Computed values

At the r2SCAN+rVV10 level, Cs3K(TeO3)2 (space group No. 2) (remark: or more) shows an effective hole mass m_h* along the direction of largest mass of 50 m₀.
According to r2SCAN+rVV10, CdBeTe2 (space group No. 33) has an effective hole mass m_h* along the direction of largest mass of 1.11 m₀, an energy separation between the highest and second-highest valence bands at the VBM k-point of 0.03 eV, a minimum energy spacing between the highest and second-highest valence bands near the band edge of 0.00 eV and a magnitude of the exchange splitting of the valence band edge of 0.00 eV.
According to r2SCAN, Ca7Ag16CdTe16 (space group P2/m) has an effective hole mass m_h* along the direction of largest mass of 0.70 m₀, an energy separation between the highest and second-highest valence bands at the VBM k-point of 0.01 eV, a minimum energy spacing between the highest and second-highest valence bands near the band edge of 0.00 eV and a magnitude of the exchange splitting of the valence band edge of 0.00 eV.
At the r2SCAN level, MgZn2Be3S6 (space group Pna21) shows an effective hole mass m_h* along the direction of largest mass of 1.64 m₀ and an energy separation between the highest and second-highest valence bands at the VBM k-point of 0.02 eV.
At the r2SCAN+rVV10 level, Sn3(SO4)2(SeO4)4 (space group No. 14) (remark: or more) shows an effective hole mass m_h* along the direction of largest mass of 50 m₀.
At the r2SCAN+rVV10 level, zinc germanate (space group No. 91) (remark: or more) shows an effective hole mass m_h* along the direction of largest mass of 50 m₀.
At the a calculation of effective masses (r2SCAN on HSE06's structure, without spin-orbit coupling) level, LiGaAl2O2N2 (space group No. 115) (remark: or more) shows an effective hole mass m_h* along the direction of largest mass of 50 m₀.
At the r2SCAN level, SrPr2Lu2O7 (space group No. 4) shows an effective hole mass m_h* along the direction of largest mass of 42.45 m₀, an energy separation between the highest and second-highest valence bands at the VBM k-point of 0.05 eV, a minimum energy spacing between the highest and second-highest valence bands near the band edge of 0.01 eV and a magnitude of the exchange splitting of the valence band edge of 0.00 eV.
At the r2SCAN+rVV10 level, AgBeAlTe3 (space group No. 4) shows an effective hole mass m_h* along the direction of largest mass of 1.39 m₀, an energy separation between the highest and second-highest valence bands at the VBM k-point of 0.06 eV, a minimum energy spacing between the highest and second-highest valence bands near the band edge of 0.01 eV and a magnitude of the exchange splitting of the valence band edge of 0.00 eV.
According to r2SCAN, YAgScGaO5 (space group No. 157) (remark: or more) has an effective hole mass m_h* along the direction of largest mass of 50 m₀.
According to a calculation of effective masses (r2SCAN on HSE06's structure, without spin-orbit coupling), Ba2Ge3SiO10 (space group P21) (remark: or more) has an effective hole mass m_h* along the direction of largest mass of 50 m₀.
At the r2SCAN+rVV10 level, SiBAsO6 (space group No. 4) (remark: or more) shows an effective hole mass m_h* along the direction of largest mass of 50 m₀.
At the r2SCAN level, Mg4Zn3O7 (space group No. 139) shows an effective hole mass m_h* along the direction of largest mass of 10.06 m₀, an energy separation between the highest and second-highest valence bands at the VBM k-point of 0.03 eV, a minimum energy spacing between the highest and second-highest valence bands near the band edge of 0.02 eV and a magnitude of the exchange splitting of the valence band edge of 0.00 eV.
At the r2SCAN level, Ca3PbCdS5 (space group Cm) shows an effective hole mass m_h* along the direction of largest mass of 10.54 m₀, an energy separation between the highest and second-highest valence bands at the VBM k-point of 1.11 eV, a minimum energy spacing between the highest and second-highest valence bands near the band edge of 0.96 eV and a magnitude of the exchange splitting of the valence band edge of 0.00 eV.
At the r2SCAN level, AgGa6Br6Cl5 (space group P1) shows an effective hole mass m_h* along the direction of largest mass of 3.52 m₀, an energy separation between the highest and second-highest valence bands at the VBM k-point of 0.87 eV, a minimum energy spacing between the highest and second-highest valence bands near the band edge of 0.72 eV and a magnitude of the exchange splitting of the valence band edge of 0.00 eV.
According to r2SCAN+rVV10, LiMgGaO3 (space group Cmc21) (remark: or more) has an effective hole mass m_h* along the direction of largest mass of 50 m₀.